Simulation summary

With GGA-PBEsol, we obtain for monoclinic Sn2Pb2Se2TeS [Cm] (+0.8% [010] uniaxial strain) (remark: doubtful: the gap is so narrow that the bands may be crossed or inverted) a computed band-gap energy of 0.09 eV. Calculations on tetragonal TiGe [P4/mmm] with optB88-vdW (remark: doubtful) yield a Fermi-surface average of vF of 3.835 10⁵ m/s. Calculations on monoclinic YCs2SbTe4 [P2/m] with GW (G₀W₀@r2SCAN) yield a computed band-gap energy of 1.91 eV. Calculations on hexagonal PdTaGe [P-62m] with PET-OMat-S (machine-learned potential) yield a V/N of 16.1 Å3/atom. With DD-RSH-CAM+SOC, we obtain for zircon-type LuPO4 [I4_1/amd] (pressure: 4 GPa) a computed band-gap energy of 10.39 eV. As measured, LuPO4 (I41/amd) at ambient pressure has a band gap of 8.27 eV (approximate). Calculations on monoclinic HgZnSSe [Cc] with r²SCAN yield a calculated density of 6.491 g/cm^3, an average nearest-neighbor distance ⟨dNN⟩ of 2.425 Å, a unit-cell parameter a of 8.224 Å, a b-axis length of 8.221 Å, a c of 6.998 Å and a conventional-cell β of 125.4 deg. With r2SCAN+D3(BJ), we obtain for monoclinic SiO2 [C2/m] an average ε∞ of 3.153 and a direction-averaged n(0) of 1.776. Experimentally, SiO2 (α-quartz, P3121) has an electronic permittivity of 2.4 and a refractive index of 1.5442 (at 589.2 nm). Calculations on HgMg3Te3Se [Pm] with r²SCAN yield a mean interatomic distance between tellurium and its 4 nearest neighbouring atoms of 2.794 Å and a mean interatomic distance between selenium and its 4 nearest neighbouring atoms of 2.664 Å.